compound & system & functional & remark & result \\
\hline
amorphous In-Ga-Zn oxide (In:Ga:Zn = 4:1:1) & In atom (neighbours O at 2.09, 2.11, 2.12 and 2.17 Å; nearest metal In at 3.16 Å; 2.32 Å from the defect) with the most spin in its sphere at an O vacancy (charge +1; the missing O was bonded to 3 In and 1 Zn; nearest metals In at 2.2 Å, In at 2.3 Å, Zn at 2.6 Å, In at 2.6 Å and Ga at 3.3 Å) & LAK on r2SCAN geometries & a learned potential made the glass; it may ionize in a larger cell; this form is never the stable one in HSE06 & atomic s spin population ρ$_s$ in the PAW sphere 0.074 electrons; atomic p spin population (PAW sphere) 0.038 electrons; d-projected spin population within the atomic PAW sphere 0.005 electrons \\
amorphous phase of In-Ga-Zn-O with 2:1:2 cation stoichiometry & O atom (neighbours Ga at 1.81 Å (which has 3 O), Zn at 1.97 Å (4 O), In at 2.10 Å (6 O); 3.04 Å from the defect) at an O vacancy (charge +1; the missing O was bonded to 1 In, 1 Ga and 1 Zn; nearest metals Ga at 1.8 Å, Zn at 1.9 Å, In at 2.4 Å, Zn at 3.3 Å and Zn at 3.4 Å) & LAK on r2SCAN geometries & a learned potential made the glass; this form is never the stable one in HSE06 & atomic s spin population ρ$_s$ in the PAW sphere 0.004 electrons; atomic p spin population (PAW sphere) 0.051 electrons \\
low-density amorphous InGaZnO$_4$ (5.24 g/cm³) & In atom (neighbours O at 2.11, 2.12, 2.12, 2.22 and 2.24 Å; nearest metal Ga at 3.35 Å; 4.34 Å from the defect) at an O vacancy (charge +1; the missing O was bonded to 1 In, 1 Ga and 2 Zn; nearest metals In at 1.9 Å, Zn at 2.3 Å, Zn at 2.4 Å, Ga at 2.7 Å and Zn at 3.6 Å) & HSE06 on r2SCAN geometries & a learned potential made the glass; this form is never the stable one in HSE06 & atomic s spin population ρ$_s$ in the PAW sphere 0.002 electrons; atomic p spin population (PAW sphere) 0.000 electrons; d-projected spin population within the atomic PAW sphere 0.000 electrons \\
amorphous phase of In-Ga-Zn-O with 1:1:2 cation stoichiometry & In atom (neighbours O at 2.13, 2.14, 2.30, 2.33 and 2.35 Å; nearest metal Zn at 2.92 Å; 2.11 Å from the defect) with the most spin in its sphere at an O vacancy (charge +1; the missing O was bonded to 2 In and 2 Zn; nearest metals Zn at 2.0 Å, In at 2.1 Å, In at 2.3 Å, Zn at 2.4 Å and In at 3.2 Å) & LAK on r2SCAN geometries & a learned potential made the glass; this form is never the stable one in HSE06 & atomic s spin population ρ$_s$ in the PAW sphere 0.081 electrons; atomic p spin population (PAW sphere) 0.053 electrons; d-projected spin population within the atomic PAW sphere 0.002 electrons \\
amorphous indium-gallium oxide (1:2 In:Ga) & In atom (neighbours O at 2.10, 2.11, 2.21, 2.23, 2.36 and 2.46 Å; nearest metal Ga at 3.15 Å; 4.54 Å from the defect) at an O vacancy (charge +1; the missing O was bonded to 1 In and 2 Ga; nearest metals Ga at 1.7 Å, In at 2.1 Å, Ga at 2.5 Å, In at 3.1 Å and Ga at 3.6 Å) & LAK on r2SCAN geometries & a learned potential made the glass; this form is never the stable one in HSE06 & atomic s spin population ρ$_s$ in the PAW sphere 0.001 electrons; atomic p spin population (PAW sphere) 0.000 electrons; d-projected spin population within the atomic PAW sphere 0.000 electrons \\
amorphous In-Ga-Zn oxide (In:Ga:Zn = 1:2:1) & Ga atom (neighbours O at 1.82, 1.87 and 1.89 Å; H at 1.58 Å; nearest metal Zn at 2.86 Å; 1.58 Å from the defect) at an O vacancy holding one H (charge 0; as H on metal; the missing O was bonded to 2 Ga and 1 Zn; nearest metals Ga at 1.6 Å, Zn at 2.1 Å, Ga at 2.3 Å, Ga at 3.1 Å and Zn at 3.1 Å) & LAK on r2SCAN geometries & a learned potential made the glass; this form is never the stable one in HSE06 & atomic s spin population ρ$_s$ in the PAW sphere 0.003 electrons; atomic p spin population (PAW sphere) 0.009 electrons; d-projected spin population within the atomic PAW sphere 0.001 electrons \\
amorphous phase of In-Ga-Zn-O with 5:1:3 cation stoichiometry & O atom (neighbours Ga at 1.92 Å (which has 4 O), Zn at 2.16 Å (5 O), In at 2.24 Å (6 O), In at 2.28 Å (6 O); 2.48 Å from the defect) at interstitial H (charge 0; as H on metal; nearest metals Zn at 1.7 Å, In at 2.7 Å, In at 2.9 Å, Zn at 2.9 Å and In at 3.5 Å) & LAK on r2SCAN geometries & a learned potential made the glass; the structure isn't a minimum in HSE06; this form is never the stable one in HSE06 & atomic s spin population ρ$_s$ in the PAW sphere 0.005 electrons; atomic p spin population (PAW sphere) 0.077 electrons \\
am-Ga$_2$O$_3$ & Ga atom (neighbours O at 1.91, 1.91, 1.93 and 2.00 Å; nearest metal Ga at 2.92 Å; 1.89 Å from the defect) with the most spin in its sphere at an O vacancy (charge +1; the missing O was bonded to 3 Ga; nearest metals Ga at 1.7 Å, Ga at 1.9 Å, Ga at 2.4 Å, Ga at 3.3 Å and Ga at 3.6 Å) & LAK on r2SCAN geometries & a learned potential made the glass; this form is never the stable one in HSE06 & atomic s spin population ρ$_s$ in the PAW sphere 0.055 electrons; atomic p spin population (PAW sphere) 0.049 electrons; d-projected spin population within the atomic PAW sphere 0.009 electrons \\
amorphous phase of In-Ga-Zn-O with 1:4:1 cation stoichiometry & O atom (neighbours Ga at 1.83 Å (which has 4 O), Zn at 2.04 Å (4 O), In at 2.20 Å (6 O); 3.07 Å from the defect) at an O vacancy (charge +1; the missing O was bonded to 1 Ga and 2 Zn; nearest metals Ga at 1.8 Å, Zn at 2.0 Å, Zn at 2.3 Å, Ga at 3.2 Å and Ga at 3.5 Å) & HSE06 on r2SCAN geometries & a learned potential made the glass; this form is never the stable one in HSE06 & atomic s spin population ρ$_s$ in the PAW sphere 0.003 electrons; atomic p spin population (PAW sphere) 0.028 electrons \\
amorphous phase of In-Ga-Zn-O with 2:1:1 cation stoichiometry & In atom (neighbours O at 2.12, 2.13, 2.15, 2.16 and 2.28 Å; nearest metal In at 3.08 Å; 2.23 Å from the defect) at an O vacancy (charge +1; the missing O was bonded to 2 In and 1 Ga; nearest metals In at 1.9 Å, Ga at 2.2 Å, In at 2.2 Å, Zn at 3.8 Å and In at 3.9 Å) & r2SCAN & a learned potential made the glass; this form is never the stable one in HSE06 & atomic s spin population ρ$_s$ in the PAW sphere 0.003 electrons; atomic p spin population (PAW sphere) 0.009 electrons; d-projected spin population within the atomic PAW sphere 0.007 electrons \\
amorphous gallium-zinc oxide (5:1 Ga:Zn) & Zn atom (neighbours O at 1.97, 1.97, 2.01 and 2.13 Å; H at 1.83 Å; nearest metal Ga at 2.85 Å; 1.83 Å from the defect) at interstitial H (charge 0; as H on metal; nearest metals Zn at 1.8 Å, Zn at 2.3 Å, Ga at 2.5 Å, Ga at 2.9 Å and Ga at 3.1 Å) & r2SCAN & a learned potential made the glass; this form is never the stable one in HSE06 & atomic s spin population ρ$_s$ in the PAW sphere -0.007 electrons; atomic p spin population (PAW sphere) 0.004 electrons; d-projected spin population within the atomic PAW sphere 0.052 electrons \\
amorphous phase of In-Ga-Zn-O with 1:3:6 cation stoichiometry & Zn atom (neighbours O at 1.93, 1.95, 1.99 and 2.03 Å; nearest metal Zn at 2.75 Å; 4.84 Å from the defect) at an O vacancy (charge +1; the missing O was bonded to 4 Zn; nearest metals Zn at 1.9 Å, Zn at 2.0 Å, Zn at 2.8 Å, Zn at 2.9 Å and Zn at 3.2 Å) & r2SCAN & a learned potential made the glass; this form is never the stable one in HSE06 & atomic s spin population ρ$_s$ in the PAW sphere 0.002 electrons; atomic p spin population (PAW sphere) 0.002 electrons; d-projected spin population within the atomic PAW sphere 0.001 electrons \\